Computed values

According to r²SCAN with spin–orbit coupling, hole transport in MoGaO4F (P4/nmm) has a S at carrier concentration 1e+18 cm⁻³ and T = 600 K of 714 uV/K, a S at carrier concentration 1e+19 cm⁻³ and T = 600 K of 516 uV/K, a S at carrier concentration 1e+20 cm⁻³ and T = 600 K of 321 uV/K and a S at carrier concentration 1e+21 cm⁻³ and T = 600 K of 153 uV/K.
At the r2SCAN level, V2PtBaO8 (P-3) (at 600 K) shows an ω at 50% κ_ph accumulation (100 nm grains) of 61 1/cm and an ω at 90% κ_ph accumulation (100 nm grains) of 516 1/cm.
At the HSE06 with spin–orbit coupling level, InCa3P3 (Pnma) shows an undoped electrical conductivity over relaxation time along the a axis at 900 K of 0.00012 ×10¹⁸ per Ω m s, an undoped electrical conductivity over relaxation time along the b axis at 900 K of 0.00042 ×10¹⁸ per Ω m s and an intrinsic electrical conductivity in the c direction divided by the relaxation time at 900 K of 6.7e-05 ×10¹⁸ per Ω m s.
According to r2SCAN, Y2GeO5 (C2/c) has a constant-volume specific heat capacity at 298 K of 0.462 J/(g K).